Calculated properties

(011) ErZn$_{2}$ surface (#74), outermost layer ErZn, subsurface Zn / r²SCAN / surface energy per unit area: 1.1 J/m^2
(10$\bar{1}$4) ZnMn$_{3}$O$_{7}$ surface (#148), outermost layer O, subsurface O and Mn / r²SCAN+U / surface energy per unit area: 1.1 J/m^2
Sr2Ga2S5 (Pbca), (010) surface, ending in S over S and 2 Sr / r²SCAN / surface energy per unit area: 0.8 J/m^2
Nd3TaO7 (C2221), (011) surface, ending in O over O, O and 2 O / r²SCAN / surface energy per unit area: 0.9 J/m^2
(110) CrP$_{4}$ surface (#15), outermost layer half a plane of P, subsurface P / r²SCAN / surface energy per unit area: 1.0 J/m^2
(001) SrCu$_{2}$O$_{4}$ surface (#88), outermost layer half a plane of Cu, subsurface 2 O / r²SCAN / surface energy per unit area: 1.1 J/m^2
(001) SrGeO$_{3}$ surface (#2), outermost layer 2 Sr, subsurface half a plane of O and O / r²SCAN / surface energy per unit area: 0.9 J/m^2
(110) ReO3-type ScF$_{3}$ surface, outermost layer half a plane of F, subsurface ScF / r²SCAN / surface energy per unit area: 0.8 J/m^2
(10$\bar{1}$) CaBi$_{2}$RhO$_{6}$ surface (#14), outermost layer 2 O, subsurface O / r²SCAN / surface energy per unit area: 0.9 J/m^2
(100) Ba$_{3}$Bi$_{2}$(PO$_{4}$)$_{4}$ surface (#15), outermost layer half a plane of Ba, subsurface O / r²SCAN / surface energy per unit area: 0.5 J/m^2
(100) Ni surface, outermost layer Ni, subsurface Ni / r²SCAN / surface energy per unit area: 2.6 J/m^2 [experimental value: Ni (Fm-3m): mean surface energy 2.3 J/m²]
(010) NbMoO$_{4}$ surface (#65), outermost layer O, subsurface NbMoO$_{2}$ / r²SCAN+U / surface energy per unit area: 0.9 J/m^2
(110) NaCl-type InSe surface, outermost layer half a plane of InSe, subsurface InSe / r²SCAN / surface energy per unit area: 0.3 J/m^2
(111) Sr$_{2}$Rh$_{4}$PtB$_{4}$ surface (#69), outermost layer half a plane of Rh, subsurface Sr / r²SCAN / surface energy per unit area: 1.7 J/m^2
(11$\bar{2}$) NaGaCr$_{2}$O$_{8}$ surface (#12), outermost layer O, subsurface O / r²SCAN / surface energy per unit area: 0.3 J/m^2
PbTe2 (Pa-3), (100) surface, ending in Te over Pb / r²SCAN+rVV10 / surface energy per unit area: 0.3 J/m^2
(101) SnGe$_{2}$Si surface (#122), outermost layer half a plane of Ge, subsurface Sn / r²SCAN / surface energy per unit area: 1.1 J/m^2
(010) Ba$_{2}$Cu$_{2}$HfSe$_{5}$ surface (#12), outermost layer Ba$_{2}$Cu$_{2}$HfSe$_{5}$, subsurface Ba$_{2}$Cu$_{2}$HfSe$_{5}$ / r²SCAN+rVV10 / surface energy per unit area: 0.7 J/m^2
Pu2C3 (I-43d), (100) surface, ending in half a plane of C over Pu2C / r²SCAN / surface energy per unit area: 1.5 J/m^2
SrCaZnSbAs (Cmc21), (130) surface, ending in Ca over Zn / r²SCAN+rVV10 / surface energy per unit area: 0.7 J/m^2
(010) C49-TiSi$_{2}$ surface, outermost layer Si, subsurface Ti / r²SCAN / surface energy per unit area: 1.8 J/m^2
(100) NaMoSbO$_{5}$ surface (#14), outermost layer Sb, subsurface O / r²SCAN / surface energy per unit area: 0.4 J/m^2
KCN (Pmmn), (010) surface, ending in KCN over KCN / r²SCAN / surface energy per unit area: 0.1 J/m^2
(100) Y$_{3}$Ir$_{2}$Ge$_{3}$ surface (#63), outermost layer Y$_{3}$Ir$_{2}$Ge$_{3}$, subsurface Y$_{3}$Ir$_{2}$Ge$_{3}$ / r²SCAN / surface energy per unit area: 1.6 J/m^2
(100) Pt$_{6}$Si$_{5}$ surface (#11), outermost layer Pt, subsurface Si and Pt / r²SCAN / surface energy per unit area: 1.5 J/m^2
(001) CuNbO$_{3}$ surface (#14), outermost layer half a plane of Cu$_{2}$O$_{2}$, subsurface 2 O, Nb, Nb, 2 O and Cu$_{2}$O$_{2}$ / r²SCAN / surface energy per unit area: 0.7 J/m^2
(11$\bar{1}$) LuNbO$_{4}$ surface (#13), outermost layer O, subsurface 2 O / r²SCAN / surface energy per unit area: 1.0 J/m^2
Zr2Sn (Pnma), (001) surface, ending in Zr over Sn / r²SCAN / surface energy per unit area: 1.8 J/m^2
(30$\bar{1}$) LaEr$_{3}$S$_{6}$ surface (#11), outermost layer 2 S, subsurface S / r²SCAN / surface energy per unit area: 0.7 J/m^2
(100) Pt$_{7}$Zn$_{12}$ surface (#55), outermost layer half a plane of Zn, subsurface Zn, Zn, 3 Zn, 2 Pt, 3 Pt, 2 Pt, 3 Zn, Zn, Zn and 2 Zn / r²SCAN / surface energy per unit area: 1.2 J/m^2
LiYbO2 (I41/amd), (001) surface, ending in O over LiYb / r²SCAN / surface energy per unit area: 0.8 J/m^2
(010) Sr$_{6}$Si$_{2}$O surface (#14), outermost layer Sr, subsurface Sr and Si / r²SCAN / surface energy per unit area: 0.5 J/m^2